r2SCAN+D3(BJ) run on As2 O8 Zn3 (space group P1̄) finished: average high-frequency dielectric constant = 3.433, long-wavelength index of refraction (isotropic average) = 1.853
r2SCAN+D3(BJ)-ATM run on Pt1 Sn3 Sr3 (space group P1̄), Ge_Sn center (next to 1 Pt and 1 Sn), 1 in 12 (remark: doubtful: it includes the strain energy of another functional's geometry) finished: substitutional energy = 0.21 eV